Calculated properties

1. KGaSi in P-6m2, #187: DFT-r2SCAN formation energy -0.19 eV/atom
2. Tl₃ScCr₂Se₆ in C2/m, #12: DFT-r2SCAN magnetic moment 0.50 μB/atom
3. MgV₂O₂(PO₄)₂ in P1, #1: r2SCAN+U effective density of valence states at 300 K 4.9e+20 per cm³, distance to the next valence band of its spin 0.11 eV, distance to the valence top of the other spin 1.33 eV
4. TiTa3B8 in P6/mmm: DFT-r2SCAN formation energy -0.80 eV/atom